[r²SCAN+rVV10//rev-vdW-DF2] the reaction Ir(CH2CHCH2)3* → Ir(CH2CHCH2)2(CH2CCH2)* + H* on Ir(211) precovered with 7.7 NH per nm², 1.82 nm² cell (remark: the same calculation in rev-vdW-DF2 missed its lab check on clean surfaces' barriers): forward activation barrier from the adsorbed reactant = 0.80 eV, transition-state energy referenced to the vapour-phase reactant = -1.80 eV, change in transition-state energy from the clean surface, with both energies relative to the gas = 3.33 eV